First-principles data

PBEsol+DMFT predicts that a CoRb2F4(001) slab in I4/mmm (slab thickness = 13.7 Å) has a largest lasting moment of a d shell in the paramagnet of 2.930 μB and a largest instantaneous moment of a d shell of 2.942 μB.

GGA-PBEsol predicts that a neutral Y interstitial in YCuSi in P63/mmc (24-atom cell) has a density of states within about 0.4 eV of the Fermi level of 0.477 states/eV per atom.

SOGGA predicts that Al substituting for Zn (12-fold site) in YPd4Zn8 in C2/m (1 in 16) (remark: doubtful: it includes the strain energy of another functional's geometry) has a substitution energy of -0.58 eV.

DFT-LDA gives Cl(Se) (3-fold site) in As2SSe2 in C2/m (1 out of 12) (remark: doubtful: the moment doesn't fit the electron count, so bands are partly filled on this k-mesh) a net spin moment of the cell of 0.610 μB and a largest spin moment on one atom of 0.065 μB.

GGA-PBEsol predicts that a CuRbCl3(100) slab in I4/mmm (slab thickness = 6.8 Å) has a surface energy of 0.17 J/m².

HSEsol predicts that Ba3Hf2MnO9 in P-3m1 has a computed widest gap near the Fermi level of 3.477 eV, a computed gap between filled and empty levels of 3.477 eV and a largest spin moment on one atom of 2.955 μB.

PET-MAD-S 1.6 (machine-learned potential) predicts that the (11-20) surface of MgCdSeTe in R3m (6.6 Å film) has a surface energy of 0.39 J/m².

r²SCAN gives V(Sr)[0] in Sr2NH in R-3m (supercell size: 28 atoms, reference: pure elements) a formation energy of 4.12 eV.

r²SCAN predicts that a neutral S vacancy (site 1 of 4) in KCr5S8 in C2/m (28-atom cell) (remark: not the ground state) has a net spin moment of the cell of 32 μB and a largest spin moment on one atom of 3.238 μB.

r²SCAN gives In4Al3PAs6 in R3m a computed widest gap near the Fermi level of 0.919 eV and a computed gap between filled and empty levels of 0.919 eV.

GGA-PBEsol gives the (100) surface of Pb7S5Se2 in P-1 (8.2 Å film) an ionization energy of 4.73 eV.

HSE gives an AlAg2Pd2(110) slab in I4/mmm (slab thickness = 4.1 Å) a work function of 4.50 eV.

HSE predicts that a SnPd(10-10) slab in P63/mmc (slab thickness = 7.1 Å) (remark: doubtful: it includes the strain energy of another functional's geometry) has a surface energy of 0.92 J/m².

GGA-PBEsol predicts that a Li2Ba2SbBi(11-20) slab in P-6m2 (slab thickness = 12.3 Å) has an ionization energy of 3.25 eV.

WC gives SiGe in Cm a computed band gap of 0.49 eV. When Si0.5Ge0.5 (alloy, amorphous) is measured, the optical gap is 1.43 eV (film, hydrogenated a-Si,Ge:H, about 50 at.% Ge, magnetron sputtered, Tauc plot).

optB88-vdW predicts that H(i)[0] in Hg4SSe2Te in I-42m (supercell size: 32 atoms, reference: pure elements) (remark: doubtful: it includes the strain energy of another functional's geometry) has a formation energy of 0.73 eV.

B3LYP predicts that Rb2SbF5 in Cmcm has a computed widest gap near the Fermi level of 6.462 eV and a computed gap between filled and empty levels of 6.462 eV.

SOGGA gives a L12 AgPt3(311) slab (slab thickness = 4.8 Å) (remark: doubtful: it includes the strain energy of another functional's geometry) a surface energy of 2.08 J/m².

rSCAN gives Br substituting for S (6-fold site) in Nb3S4 in P63/m (1 in 16) a density of states within about 0.4 eV of the Fermi level of 0.400 states/eV per atom.

HSE gives a Mo13W2(100) slab in P-1 (slab thickness = 10.2 Å) a computed band gap of 0.00 eV.

r²SCAN predicts that F(O) (site 1 of 3) in Cr2ScRbO8 in C2/m (1 out of 24) has a lattice constant a of 9.043 Å, a lattice constant b of 5.616 Å, a lattice constant c of 8.107 Å, a mean distance from the doped site to its nearest neighbour of 1.824 Å and a change in volume per atom of 0.082 %.

GGA-PBEsol gives V(Se)[0] (next to 4 Pb and 2 Sn) in SnPb3Se3Te in Amm2 (supercell size: 32 atoms, reference: pure elements) a formation energy of 2.16 eV.

PET-OMAD-S (machine-learned potential) predicts that a Zn2Pd3Nb(110) slab in P4/mmm (slab thickness = 6.0 Å) has a surface energy of 1.76 J/m².

r²SCAN+SOC predicts that Se(As) (next to 2 Cu and 2 Ge) in CuGe2As3 in Cm (1 out of 15) (remark: doubtful: it includes the strain energy of another functional's geometry) has a substitution energy of 0.13 eV.

HSE predicts that MnCo4Al5 in P4/mmm has a magnetic moment of 0.57 μB per atom.

r²SCAN gives the (010) surface of Hf2TaMoSi2 in Pmc21 (16.5 Å film) a surface energy of 2.72 J/m².

PBEsol+DMFT gives a FeNi3(11-20) slab in R-3m (slab thickness = 3.7 Å) a computed band gap of 0.00 eV.

rev-vdW-DF2 predicts that Sr substituting for Nb in 2H-NbS2 in P63/mmc (1 in 8) (remark: doubtful: the cells may differ in a second way, such as a distortion that only some of them made, so their differences needn't come from the stated change) has a density of states within about 0.4 eV of the Fermi level of 0.623 states/eV per atom.

DFT-LDA predicts that AlZrSc2Si in P4/mmm has a density of states within about 0.4 eV of the Fermi level of 0.576 states/eV per atom.

HSE predicts that V(Au)[0] (site 1 of 3) in Cu6Au5Ni in Cmmm (36 atoms per supercell) has a density of states within about 0.4 eV of the Fermi level of 0.232 states/eV per atom.

GGA-PBEsol gives V(Y)[0] in Cu2Rh3Y in P6/mmm (supercell size: 36 atoms, reference: pure elements) a formation energy of 5.74 eV.

HSE gives a Ga2MnMg6(10-10) slab in P-62m (slab thickness = 13.9 Å) (remark: not the ground state; doubtful: it includes the strain energy of another functional's geometry) a surface energy of 0.70 J/m².